Calculated properties

* CH3-functionalized a-SiO2 with 4.1 Si-CH3 sites per nm², surface O atom (bonded to 2 Si; 2.8 Å below the adsorbate-free surface's top heavy atom) beside reacted Cl2 (split into CH3Cl (with CH3 from the slab, with no bond to the surface) and Cl (on Si)), coverage 0.69 per nm²: r2SCAN on r2SCAN+rVV10 geometries (remark: one small patch, and a learned potential made the glass; other products may be lower) Bader charge on O in the ground state -1.63 e, atoms-in-molecules (AIM) charge on O with the core vacancy present and its charge counted -0.90 e
* Si (elemental silicon), interstitial Sc atom (Sc_i), charge +1, spin 1, about C3v symmetry, nucleus: Sc with 10 Si at 2.50 to 2.82 Å, part of the defect and with the most spin: r2SCAN on HSE06 geometries (remark: not checked against measurements; the ground state is unsure) ⁴⁵Sc quadrupolar coupling constant CQ -4.38 MHz
* zinc-blende GeSi in F-43m, W on Si's site, in the growth that favours it most, with chemical potentials relative to the elements of -0.93 eV for W and 0 eV for Si: r2SCAN with HSE06 band edges (remark: the defect may not keep this charge in a larger cell; not checked against measurements) defect formation energy at the valence band maximum (q = -2) 7.00 eV
* polar o-HfO2 with 6.25% of the cations replaced by Ce, (001) film at -3% biaxial strain, one quasi-random Hf30Ce2O64 cell, uniform polarization reversal through the tetragonal structure: r2SCAN+rVV10 (remark: this method missed its lab check; real films switch at far lower fields) intrinsic Ec from the steepest slope of the path (forward) 18.2 MV/cm, intrinsic switching field from the maximum slope of the energy path, backward 17.8 MV/cm
* the reaction Mo(PhEt)2* + O* → Mo(PhEt)* + cyclo[C(CH2CH3)CHCH(O)CHCHCH]* on Mo(111), PhEt: ethylbenzene: harmonic transition-state theory on optB88-vdW//rev-vdW-DF2 (remark: the same calculation in rev-vdW-DF2 missed its lab check on barriers; only an estimate, as no saddle converged) log10 of the forward rate coefficient in s⁻¹ per surface site at 200 °C, for unit coverages of the reactants 11.1, log10 of the forward rate coefficient in s⁻¹ per surface site at 300 °C, for unit coverages of the reactants 11.3, log10 of the forward rate coefficient in s⁻¹ per surface site at 400 °C, for unit coverages of the reactants 11.4, log10 of the reverse rate coefficient in s⁻¹ per surface site at 300 °C, for unit coverages of the reacting species -7.8
* 4-layer stack of InSe in AbbA BaaB AbbA BaaB stacking, sites lettered from the bottom, anions in capitals: HSE06 on r2SCAN+rVV10 geometries (remark: not checked against measurements) CBM weight on layer 1 from the bottom 19 %, CBM weight on layer 2 from the bottom 31 %, CBM weight on layer 3 from the bottom 31 %, CBM weight on layer 4 from the bottom 19 %
* a C dangling bond (backed by three Si) near the interface of SiO2 on the polar faces of 4H-SiC, 0.8 Å into the 4H-SiC from interface 2, the C face, (000-1), of 4H-SiC against SiO2, total charge 0, reaction: C• + HF → C-F + H: HISS (remark: one path at one site in one model; not checked against measurements) energy of the reaction-path starting point relative to the neutral dangling bond and HF at infinite separation -0.19 eV, ETS relative to neutral DB + HF(g) 3.42 eV, energy of the final state with respect to the neutral dangling bond plus free HF 2.43 eV, reaction energy at infinite separation of reactants and products 2.39 eV
* [Fe(NH2OH)(H2O)5]³⁺(aq) + NH2OH(aq) ⇌ [Fe(NH2OH)2(H2O)4]³⁺(aq) + H2O, ligand, in any protonation state: hydroxylamine: LC-ωPBE-D3(BJ)/SMD//B3LYP-D4 with no outer waters (remark: the same calculation in ωB97M-V/SMD missed its lab check; the method's mean absolute error on like measurements is 8.8 log units) decadic logarithm of the complexation constant at 25 °C 7.1
* amorphous indium gallium zinc oxide with an atomic ratio of In:Ga:Zn = 4:1:1, In atom (bonded to 6 O at 2.10 to 2.28 Å), defect-free, quenched sample 4: LAK on r2SCAN geometries (remark: such values missed their lab check, which had only other elements; a learned potential made the glass) ¹¹⁵In NQCC (C_Q) -190 MHz
* gaseous SiCl2(NiPr2), name: dichloro(diisopropylamido)silicon: binary-encounter-Bethe (BEB) theory on Hartree-Fock orbitals with an ωB97M-V threshold (remark: not checked against measurements) 8 eV total electron ionisation (EI) cross-section 0.0766 Å², 10 eV total electron ionisation (EI) cross-section 0.365 Å², 12 eV total electron ionisation (EI) cross-section 0.781 Å², 15 eV total electron ionisation (EI) cross-section 2.72 Å², 20 eV total electron ionisation (EI) cross-section 8.53 Å², 30 eV total electron ionisation (EI) cross-section 17.2 Å²
* Si + Pd system (two neutral atoms in free space), lowest electronic state found, head-on collision, by centre-of-mass energy: scalar-relativistic LDA (remark: not checked against measurements) closest-approach distance at 1000 eV 0.530 Å, closest-approach distance at 3000 eV 0.3604 Å
* ZrO2 with the monoclinic P21/c structure, Mn acceptors on 3.12% of the cation sublattice, O-site vacancies (1.56%) providing charge compensation, stress-free, one quasi-random Zr31MnO63 cell: DFT-LDA (remark: not checked against measurements) pseudocubic lattice parameter, shortest axis 5.093 Å, intermediate axis length of the pseudocubic unit cell 5.165 Å, largest of the three pseudocubic cell lengths 5.251 Å
* organosilicate glass (SiCOH) with 25% of the bridging O atoms replaced by CH2 (Si32C16O48H32 supercell), reaction Si-O + H2 → Si-H + H-O of one molecule with one Si-O bond, mean over 3 typical bonds: PBE0-D3(BJ) on r2SCAN+rVV10 geometries (remark: barely checked against measurements; the glass is a bond-switching model; probably about 0.2 eV too low, to judge by coupled cluster on molecules) TS energy (relative to the isolated molecule and bare glass) 2.76 eV, reaction barrier measured from the molecule's most stable state beside the bond 2.86 eV
* rutile tin(IV) oxide in No. 136, substitutional Na impurity at the Sn site (Na_Sn), charge -3, no free-carrier scattering, 1e20 defects/cm³, averaged over directions: r2SCAN + T-matrix and Boltzmann transport (remark: this method missed its lab check on dopants that give free carriers; the defect's scattering is probably a little low; the change in the bonds probably reaches beyond the atoms calculated) thermal conductivity (lattice part, 200 K) 48.1 W/m·K, thermal conductivity (lattice part, 400 K) 25.2 W/m·K, thermal conductivity (lattice part, 600 K) 17.2 W/m·K
* non-crystalline InGaZnO4, O atom (bonded to 2 Ga and 2 Zn; 3.50 Å from the defect) at an O vacancy (charge +2; the missing O was bonded to 1 In, 2 Ga and 1 Zn; nearest metals Ga at 2.2 Å, Ga at 2.2 Å, In at 2.3 Å, Zn at 2.7 Å and In at 3.3 Å): LAK on r2SCAN geometries (remark: such values missed their lab check; a learned potential made the glass) C_Q(¹⁷O) 3.44 MHz
* clean Si-Co-Si trilayer-terminated CoSi2(111), Cl atom (bonded to S; one of 2 alike) of intact adsorbed SOCl2, coverage 0.91 per nm²: PBEsol ΔSCF on r2SCAN+rVV10 geometries (remark: its lab check passed, but had no case like this; at best metastable, as a reacted form is lower) chlorine 2p3/2 electron binding energy below the Fermi level after calibration against a single experimental peak 197.92 eV
* an extra Ru atom in amorphous Ga2O3, Fermi level at mid-gap: r2SCAN+rVV10 on r2SCAN geometries (remark: not checked against measurements; a learned potential made the glass) preferred charge state 3 e
* rutile TiO2 with 2 Al for Ti and 1 O vacancy in 16 formula units, lowest arrangement found, stress-free, space group Fmm2: r2SCAN+rVV10 (remark: not checked against measurements) oxygen character of the valence-band-edge states 0.98, Ti contribution to the conduction band minimum 0.95, O contribution to the conduction band minimum 0.05
* gas-phase ion-pair formation e⁻ + Fe(dmbd) → Fe⁻ + dmbd⁺ + e⁻, dmbd: 2,3-dimethylbutadiene: PBE0-D3(BJ)//ωB97X-D3(BJ) (remark: not checked against measurements) thermochemical onset at 0 K 9.12 eV
* wurtzite AlN doped with Mg on 6.25% of cation sites and charge-compensated by vacancies on 2.08% of the N sites, stress-free, one quasi-random Al45Mg3N47 cell: DFT-LDA (remark: the same calculation in r2SCAN+rVV10 missed its lab check) square of the thickness-mode electromechanical coupling factor kt 9.9 %
* the Σ3 (111)[1-10] symmetric tilt grain boundary in L12 Al3Sc: DFT (PBEsol) (remark: not checked against measurements; sensitive to the k-points) grain boundary energy 0.074 J/m^2
* clean cobalt (0001) surface, ordered monolayer of the carboxylic acid C7H6O2 (R-COOH → RCOO* + ½ H2, R = phenyl): r2SCAN+rVV10 on rev-vdW-DF2 geometries (remark: not checked against measurements; a small difference, which magnifies errors) reaction energy per additional molecule as coverage goes from 3.17 to 3.81 nm⁻² (negative if favourable) -1.9 eV, reaction energy per additional molecule as coverage goes from 3.81 to 4.76 nm⁻² (negative if favourable) -2.1 eV
* monoclinic HfO2(-111) hydroxylated to 2.3 bridged and 2.3 terminal OH groups/nm², surface Hf atom (bonded to 7 O, and to Cl of the adsorbate; 1.8 Å below the adsorbate-free surface's top heavy atom) beside intact adsorbed ZrCl4, coverage 0.76 per nm²: r2SCAN on r2SCAN+rVV10 geometries (remark: at best metastable, as a reacted form is lower; a bond of the surface opens) Bader charge on Hf in the ground state 2.66 e, atoms-in-molecules (AIM) charge on Hf with the core vacancy present and its charge counted 2.80 e
* gas-phase reaction ZnMe(NEtMe) → Zn(NEtMe) + Me: ωB97M(2)//PBE0-D3(BJ) (remark: the same calculation in ωB97M-V missed its lab check) bond dissociation enthalpy, ΔH_298 325.0 kJ mol⁻¹